DFT results

Task: estimate the r2SCAN on r2SCAN+rVV10 geometries result for a surface Rh atom (bonded to H and 9 Rh; level with the adsorbate-free surface's top heavy atom) beside the adsorbed product of the step SiH2Cl* → SiH2* + Cl* (earlier: SiH2Cl2 dissociates at its bond to Cl) on clean Rh(111) (1.01 nm⁻² coverage) (remark: the product may have lower forms).
Answer: Rh Bader charge (ground state) 0.02 e and Bader atomic charge q(Rh) in the core-hole final state, hole charge counted -0.10 e

Task: estimate the transition-state theory with Eckart tunneling on r2SCAN-D4//ωB97X-D3(BJ) result for the homogeneous gas-phase ligand metathesis VCl₄ + SiH₃N(CH₃)₂ → V(N(CH₃)₂)Cl₃ + SiH₃Cl (remark: not checked against measurements).
Answer: log₁₀ of the second-order rate constant (cm³ molecule⁻¹ s⁻¹) in the infinite-pressure limit at 100 °C -19.7, log₁₀ of the second-order rate constant (cm³ molecule⁻¹ s⁻¹) in the infinite-pressure limit at 200 °C -18.9, log₁₀ of the second-order rate constant (cm³ molecule⁻¹ s⁻¹) in the infinite-pressure limit at 300 °C -18.3 and log₁₀ of the second-order rate constant (cm³ molecule⁻¹ s⁻¹) in the infinite-pressure limit at 400 °C -17.8

Q: What does r2SCAN with HSE06 band edges give for O-site As in corundum-type Ga₂O₃ (remark: a charge may not be stable; the carriers may be the host's own; a further charge may be stable; this method missed its lab check)?
A: The q_max (stable charge states) is 7 e.

Task: estimate the harmonic transition-state theory on r2SCAN+rVV10//rev-vdW-DF2 result for the reaction MoO2(acac)2* → MoO2(acac)* + acac* on Mo(110) precovered with 3.4 C2H5 per nm² (1.75 nm² cell, acac: acetylacetonate) (remark: the same calculation in rev-vdW-DF2 missed its lab check on clean surfaces' barriers; the barrier may be far too high, as the path may not begin at the reactant's lowest pose; the barrier may be far too high, as the top wasn't joined to the reactant; no saddle, as the path falls straight to the products; may be too fast, as any rise to the separated fragments isn't counted).
Answer: log10 k_fwd (s⁻¹) at 200 °C 5.8, log10 k_fwd (s⁻¹) at 300 °C 7.1, log10 k_fwd (s⁻¹) at 400 °C 8.0 and log₁₀ of the reaction probability per gas-surface collision at 300 °C, without blocking by the layer 0.0